Simulation summary

| Formula | Space group | Method | 300 K mean free path of conduction electrons [nm] |
|---|---|---|---|
| Rh2GaAl | P4/mmm | phonons alone in PBEsol, at 300 K | 31.9 |
| intermetallic ZrTa2Tc2Os | Cmmm | phonons alone in PBEsol, at 300 K | 38.9 |